Calculated properties

Crystal; Symmetry; System; Theory; Q_Bader(Be), q = -2 [e]
orthorhombic silicon carbodiimide nitride; Aea2; Be atom occupying a Si lattice site (Be_Si); DFT (r2SCAN); 1.75